According to r2SCAN, Pd5Al3 (space group Pbam, No. 55) has a mean density of states in a window of roughly ±0.4 eV centred on E_F of 0.312 states/eV per atom.
At the r2SCAN level, cadmium incorporated on the silver sublattice (Cd_Ag) in Mg4PdAg2 (space group R-3m, No. 166) (1/8 substitution) shows a mean density of states in a window of roughly ±0.4 eV centred on E_F of 0.303 states/eV per atom.